{"formula": "CoFe₆Ge", "sg": "I4/mmm", "xc": "r²SCAN", "mean surface energy of the equilibrium shape [J/m²]": 2.22, "flatness of the equilibrium shape": 1.04, "elongation of the equilibrium shape": 1, "sphericity of the equilibrium shape": 0.96, "formation energy of a 5 nm particle [eV per atom]": 0.139}
{"formula": "Ba₁₆O₃₂WZr₇", "sg": "P4/mmm", "xc": "r2SCAN0", "density [g/cm³]": 6.31, "energy above competing phases [meV/atom]": 16}
{"formula": "Ga₁₆N₁₅P", "sg": "Im3̄m", "case": "(110) facet", "xc": "r²SCAN", "surface energy [J/m2]": 0.5}
{"formula": "Ca₂Pd₂Sb", "sg": "C2/c", "case": "(101) facet", "xc": "RPBE", "adsorption energy of OH by RPBE [eV]": -1.20}